formula & symmetry & case & functional & remark & result \\
\hline
zinc-blende GaAs & F-43m & Zn on Ga's site next to a vacancy of As, net spin 1 μB at charge -1 and 0 μB at charge -2 & DD-r2SCAN + one-dimensional multiphonon theory with HSE06 coupling & one charge is never the lowest (negative U); one vibration describes it poorly; such values missed their lab check badly, and real capture can be far faster & electron trapping cross-section at 300 K, direct multiphonon mechanism, trap charge -1 before capture 1.4e-16 cm² \\
gaseous Co(NH2)(cod) & - & name: amido(1,5-cyclooctadiene)cobalt & ωB97M-V//ωB97X-D3(BJ) & - & Co 3d character of the vertically ionized orbital 73 %; C 2p character of the vertically ionized orbital 12 %; N 2p character of the vertically ionized orbital 11 %; RMS radius of the orbital vacated by vertical ionization 1.4 Å \\
wurtzite gallium nitride & P6$_{3}$mc, No. 186 & Sc$_\text{Ga}$-V$_\text{N}$, global-minimum configuration found for each charge state & r2SCAN meta-GGA & the spin is unsure; not checked against measurements & relaxation volume for q = -1, E$_{F}$ at the VBM 3.3 Å^3; relaxation volume in charge state -1 with the Fermi level at the conduction band minimum -2.5 Å^3; dΔE_f/dε for (001) in-plane biaxial strain (positive in tension), q = -1, ε$_{F}$ = 0 at the VBM -16 meV/%; minimum ∂E$_{form}$/∂ε over orientations, uniaxial tension along [100] with lateral relaxation, charge state -1, Fermi level at E$_{v}$ -35 meV/%; max. dE_f/dε over orientations (uniaxial stress ∥ [100], tensile ε > 0, q = -1, E$_{F}$ = E$_{VBM}$) 10 meV/% \\
BN & F-43m & Si on B's site next to Si on B's site, charge +1, spin 1/2, about C2v symmetry, nucleus: N with 4 B at 1.57 to 1.58 Å, 2.93 Å from the atom with the most spin & DD-PBE0 on HSE06 geometries & - & ¹⁴N isotropic hyperfine coupling constant 8.60 MHz; ¹⁴N anisotropic hyperfine constant b (A∥ = a + 2b) 0.76 MHz; quadrupolar coupling constant C$_{Q}$ for nitrogen-14 0.43 MHz; integrated spin magnetization in the atom's Voronoi volume 0.018 electrons \\
germanium-silicon bond oxidation by an aqueous etchant of H$_{2}$O$_{2}$ plus HF in the GeH(OH)$_{2}$-SiH$_{3}$ cluster used to model SiGe & - & 1 mol dm⁻³ preassociated etchant, 3 further water molecules treated explicitly, oxidation in more than one elementary step & ωB97M-V/C-PCM//B3LYP-D4 & this method missed its lab check & Gibbs energy of the fourth intermediate relative to the separated reactants (with the bond broken and nothing in its place, 25 °C) -3.2 kJ/mol; Gibbs energy of the fifth transition state relative to the separated reactants (Ge-O forms, O-O breaks and 3 H transfers, 25 °C) 60.7 kJ/mol; G(product complex) − G(separated reactants) at 25 °C -444.8 kJ/mol \\
amorphous In-Ga oxide (In:Ga = 1:2) & - & O atom (bonded to 2 In and 1 Ga; to 2 In and 2 Ga without the defect; 2.19 Å from the defect) at an O vacancy (charge +2; the missing O was bonded to 1 In and 2 Ga; nearest metals Ga at 2.0 Å, Ga at 2.1 Å, In at 2.2 Å, Ga at 3.3 Å and Ga at 3.5 Å) & r2SCAN meta-GGA & such values missed their lab check; a learned potential made the glass & ¹⁷O C_Q 5.49 MHz; asymmetry parameter η of the electric field gradient tensor 0.41 \\
rhombohedral BaTiO3 & R3m & interstitial Fe & r2SCAN meta-GGA & a lower state may be missing & local magnetic moment on the Fe atom in charge state +2, within its PAW sphere 1.94 μ_B; local magnetic moment on the Fe atom in charge state +1, within its PAW sphere 1.26 μ_B \\
Cr segregated at the Σ5 (310)[001] symmetric tilt grain boundary in bcc Mo & - & Mo substitutional site, 1.2 Å off the boundary plane, 1 solute/0.78 nm² & r2SCAN meta-GGA & this method missed its lab check & dopant or impurity segregation energy, bulk Mo substitutional site as zero (negative if trapped) -0.21 eV \\
dissociation of adsorbed C$_{2}$H$_{5}$ into CH$_{3}$CH* and H* on Al-terminated NiAl(100) & - & - & RPBE//rev-vdW-DF2 & - & forward activation barrier from the adsorbed reactant 1.38 eV \\
V-substituted β-Ga$_{2}$O$_{3}$ (C2/m, V on Ga sites, V/(V+Ga) = 4.17 at.%, 1.6×10²¹ cm⁻³) & - & periodically repeated neutral dopants, site with 6 O neighbors and point symmetry m, r2SCAN lattice constants of the pristine host, no SOC & HSE06 on r2SCAN geometries & not checked against measurements & computed band center of the lowest spin-majority impurity band in the band gap, measured from the valence band maximum 1.41 eV; computed onset of the lowest majority-spin impurity band in the gap relative to E$_{VBM}$ 1.39 eV; computed top of the lowest majority-spin impurity-derived gap band above E$_{v}$ 1.43 eV; occupation of the lowest in-gap majority-spin impurity band 100 %; localisation on the V atom of the lowest majority-spin in-gap impurity band 83 %; vanadium-neighbour weight of the lowest majority-spin impurity band in the gap 10 % \\
bare Co(0001) surface & - & surface Co atom (bonded to 9 Co, and to C and Mo of the adsorbate; 0.1 Å above the adsorbate-free surface's top heavy atom; one of 3 alike) beside the adsorbed product of the step Mo(CO)6 → Mo(CO)5* + CO*, surface concentration Γ = 1.19 nm⁻² & r2SCAN+rVV10 & the product may have lower forms & length of the shortest cobalt–cobalt bond 2.41 Å; upper end of the Co–Co bond-length range 2.53 Å; Co–C bond length to the adsorbate 2.25 Å; Co–Mo bond length to the adsorbate 2.67 Å \\
WF6 adsorbed on amorphous Ta2O5 with 4.7 OH per nm² & - & coverage 0.79 per nm², intact & rev-vdW-DF2//r2SCAN+rVV10 & not checked against measurements; one small patch, and a learned potential made the glass; the surface is metastable, as it has a lower form & ΔE$_{ads}$ (negative means binding) -0.88 eV \\
m-zirconia & - & F$_\text{O}$-La$_\text{Zr}$, charge +1, spin 1/2, on the O site with 3 Zr at a mean 2.09 Å, about C1 symmetry, nucleus: F with 2 Zr at 2.10 to 2.25 Å and 1 La at 2.32 Å, part of the defect, 3.11 Å from the atom with the most spin & HSE06 hybrid DFT & a lower, rearranged state exists; in a test radical the isotropic part was over 25% off the all-electron value & principal value of A(¹⁹F) with the smallest magnitude -0.90 MHz; intermediate-magnitude principal value of the ¹⁹F hyperfine tensor -2.02 MHz; largest-magnitude principal value of the ¹⁹F hyperfine tensor 2.46 MHz; core spin-polarization component of the ¹⁹F isotropic HFCC 0.02 MHz \\
reaction Rh(acac)(cod)* → Rh(acac)* + cod* on Rh(211) & - & acac: acetylacetonate, cod: 1,5-cyclooctadiene & optB88-vdW//rev-vdW-DF2 & this method puts whole depositions too far uphill & Δ$_{r}$E for separately adsorbed species -0.63 eV \\
hydroxylated ($\bar{1}$11) surface of monoclinic HfO$_{2}$ with 2.3 terminal OH/nm² and 2.3 bridging OH/nm² & - & band of the bend of OH bonded to Ga and Hf (mixed with the rock of CH3 bonded to C; the higher in wavenumber of 2 such; one mode per cell) at the reacting site after the step O-H* + GaEt3 → O-GaEt2* + C2H6, computational cell 1.3 nm² in area & DFT (PBEsol) & such values missed their lab check in r2SCAN+rVV10; the product may have lower forms & harmonic vibrational wavenumber ν̃ 916 cm⁻¹ \\
4H-silicon carbide & - & Mg$_\text{Si}$-C$_\text{i}$, at the k site of the Si sublattice, magnetization 0 μB (charge state +2) and 1 μB (charge state +1), metastable geometry in charge state +1 & DD-r2SCAN & the same atoms are lower as another defect; such values missed their lab check & energy released on relaxing charge state +2 from the equilibrium geometry of charge state +1 to its own 0.56 eV; dimensionless Huang–Rhys coupling constant S for the defect relaxing in charge state +2 from its charge +1 geometry 10; effective phonon energy ħΩ in charge state +2, along the +2/+1 configuration coordinate 49 meV; energy released on relaxing charge state +1 from the equilibrium geometry of charge state +2 to its own 0.53 eV; dimensionless Huang–Rhys coupling constant S for the defect relaxing in charge state +1 from its charge +2 geometry 9.9; effective phonon energy ħΩ in charge state +1, along the +2/+1 configuration coordinate 49 meV \\